Computed values

* HfSc3N4 (space group #221): r2SCAN meta-GGA bulk modulus B_0 234 GPa